compound, space group, method, formation energy [eV per atom]
hydrogen (H), P6₃/mmc, r²SCAN+rVV10, 0.00